Calculated properties

LAK on r2SCAN geometries gives the nearest metal to an H on metal at an O vacancy holding two H (charge 0) in low-density amorphous structure of InGaZnO$_4$ at 5.24 grams per cubic centimetre (remark: such values missed their lab check; a learned potential made the glass; some sites include a lasting rearrangement of the glass) an average magnitude of C_Q(⁷¹Ga) over 8 such Ga sites of 17.7 MHz, a min abs(C_Q) of ⁷¹Ga for 8 sites with Ga as that atom of 12.4 MHz, a maximum absolute ⁷¹Ga quadrupolar coupling constant C_Q among 8 sites where that atom is Ga of 26.5 MHz and a 1σ spread of the ⁷¹Ga NQCC (C_Q, absolute value) across 8 Ga-occupied sites of 5.1 MHz.

RPBE-D3//r2SCAN+rVV10 gives SiH2(NEt2)2 adsorbed on α-cristobalite SiO2(101) with 2.4 OSiMe3 and 2.4 OH per nm² (non-dissociative adsorption, θ = 0.61 nm⁻²) (remark: not checked against measurements; one of several forms of this termination) an E$_{ads}$ (negative for stable adsorption) of -0.63 eV.

RPBE//rev-vdW-DF2 gives Ru(dmbd) adsorbed on Ru(0001) (dmbd: 2,3-dimethylbutadiene) (remark: the same calculation in rev-vdW-DF2 missed its lab check) a formation energy, ΔE$_{form}$, using solid Ru, CH$_4$ gas and H$_2$ gas as references of 6.44 eV.

r2SCAN+rVV10 on rev-vdW-DF2 geometries gives an ordered monolayer of the phosphonic acid C12H27O3P (R-PO(OH)2 → RPO3H* + H*, R = dodecyl, H* on a surface anion) on bare m-HfO$_2$($\bar{1}$11) surface (packing density 2.29 molecules/nm², 1 per supercell) (remark: not checked against measurements; protons moved, so the layer isn't quite the equation's product) a SAM formation energy per molecule vs the unfunctionalized surface and gas-phase precursor (negative if exothermic) of -4.83 eV.